| Formula | Symmetry | Method | Remark | Result |
|---|---|---|---|---|
| tetragonal HfO$_2$(001)/tetragonal MnF$_2$(100) interface | - | r²SCAN+rVV10 with HSE06 band edges | - | VBM of HfO$_2$ relative to MnF$_2$ -0.452 eV; CBM of HfO$_2$ relative to MnF$_2$ 1.04 eV |
| 1L-WSe$_2$/1L-BiTeBr | - | HSE06 with r²SCAN's spin-orbit shift | unreliable, as it has next to no gap | computed bandgap of BiTeBr 1.41 eV; computed bandgap of WSe$_2$ 1.72 eV |
| 1L-PtS$_2$ on a Pd(111) electrode | - | r²SCAN+rVV10 | - | unrelaxed work of adhesion 1.73 J m⁻²; interface distance d 2.12 Å; WF of the contact 5.39 eV; shift of the vacuum level caused by the 2D overlayer 0.0453 eV |
| Hf contact on ZnSe(001) | - | r²SCAN with HSE06 band edges | this method failed a lab check: a barrier's change between two contacts on one III–V crystal; this method failed a lab check: a barrier's change between two nitrides or other such compounds on Si or Ge | E$_c$ − E$_F$ at the interface 1.02 eV; E$_F$ − E$_v$ at the interface 1.27 eV |
| Y5Al2Bi2 | Cmce | r2SCAN | - | total magnetic moment per atom 0.10 μ_B/atom |
| MoTeSe on Mo0.25W0.75S2 | - | r²SCAN+rVV10 with HSE06 band edges | - | CBM of MoTeSe relative to Mo$_{0.25}$W$_{0.75}$S$_2$ -0.249 eV |
| F-43m GaSb(110) on Ibam SiS2(010) | - | r²SCAN+rVV10 | - | ideal work of separation 0.142 J m⁻²; minimum interfacial distance 3.62 Å; interface dipole barrier 0.0535 eV |
| tetragonal TiAl(101)/hexagonal MoS$_2$(0001) | - | r²SCAN+rVV10 | - | minimum interfacial distance 2.42 Å; interface dipole barrier -0.466 eV |